Computed values

Calculations on Ba3Zn3Al [C2/m] with r2SCAN yield a ħω_p of 2.17 eV, an rms electron group velocity at E_F of 2.79 ×10⁵ m/s, a ρλ of 32.7 ×10⁻¹⁶ Ω m², a smallest principal plasma frequency of 1.41 eV, a largest principal value of ω_p of 2.62 eV and a ρ × λ (best axis) of 22.2 ×10⁻¹⁶ Ω m².

With r2SCAN+rVV10, we obtain for CsTmS2 [R-3m] a bulk-to-shear modulus ratio of 1.62, a longitudinal wave speed c_L of 4.08 km s⁻¹, a v_t of 2.37 km s⁻¹, a Debye sound velocity v_D of 2.63 km s⁻¹, a Debye temperature θ_D of 259 K and a glass limit of κ_lat of 0.54 W/m-K.

With r2SCAN, we obtain for BaCa4Ag2 [P21/m] an average Ba Bader charge of 0.95 e, an average Ca Bader charge of 1.02 e and an average Ag Bader charge of -2.51 e.

With r2SCAN+U, we obtain for NaLiCoO3 [C2/c] a volume of 10.3 Å³ per atom.

With r2SCAN+U, we obtain for KNpCl5 [C2/c] an E_hull of 27 meV per atom and a mass density of 3.10 g cm⁻³.

Calculations on RePCl9 [P-1] with r2SCAN+rVV10 yield an effective mass of electrons of 24.00 m_e.

Calculations on Sr3Ni2In3 [Cmcm] with r2SCAN yield a PDOS(E_F) of strontium 4d orbitals per eV per atom of Sr of 0.35, a PDOS(E_F) of nickel 3d orbitals per eV per atom of Ni of 0.49, a PDOS(E_F) of indium 5s orbitals per eV per atom of In of 0.036 and a PDOS(E_F) of indium 5p orbitals per eV per atom of In of 0.58.

Calculations on CsVF5 [C2/c] with HSE06 yield a computed smallest direct gap of 3.34 eV.

Calculations on SrCoTeO5 [C2/c] with r2SCAN+U yield an average Sr Bader charge of 1.67 e, an average Co Bader charge of 1.38 e, an average Te Bader charge of 3.46 e and an average O Bader charge of -1.30 e.

Calculations on Zr6C2O [Pnnm] with r2SCAN yield a worst-axis ρ_0λ of 47.2 ×10⁻¹⁶ Ω m².

Calculations on Tl3PbCl5 [P41] with r2SCAN+rVV10 yield a C11 of 32.7 GPa, a C12 of 25.4 GPa, a C13 of 19.6 GPa, a C33 of 39.1 GPa, a C44 of 9.3 GPa and a C66 of 11.3 GPa.

Calculations on Mg4Au5Sb [P4/mmm] with r2SCAN yield a shear modulus μ of 19.3 GPa, an elastic modulus (E) of 54.1 GPa, a ν of 0.40, a mass density of 10.8 g cm⁻³, a bulk modulus of 89.0 GPa and a universal elastic anisotropy (A_U) of 1.5.

With r2SCAN, we obtain for ScMg2Al [Cmcm] an ε_2^inter(3 eV) of 12 and an ε_2^inter(5 eV) of 6.5.

With r2SCAN, we obtain for Mg3Ni2Pd [P4/mmm] an absorption cross section per unit volume of a small sphere in water from 400 to 700 nm of 23 μm²/μm³ and an absorption cross section per unit volume of a small sphere in water from 700 to 1350 nm of 4.9 μm²/μm³.

With r2SCAN+U, we obtain for CoIn2SnO6 [R3] a Bader volume averaged over Co sites of 9.7 Å^3, a Bader volume averaged over In sites of 12.0 Å^3, a Bader volume averaged over Sn sites of 10.2 Å^3 and a Bader volume averaged over O sites of 12.8 Å^3.

Calculations on WPdPt14 [P4/mmm] with r2SCAN yield an unscreened Drude plasma frequency ħω_p of 4.65 eV, a smallest eigenvalue of the unscreened plasma frequency tensor of 4.09 eV, a plasmonic quality factor −ε_1/ε_2 at 633 nm of 0.87, a percentage of solar radiation absorbed by an opaque slab of 23 %, a visible light transmittance of a 10 nm film of 14 % and a spectral width of the indefinite-permittivity range of 0.00 eV.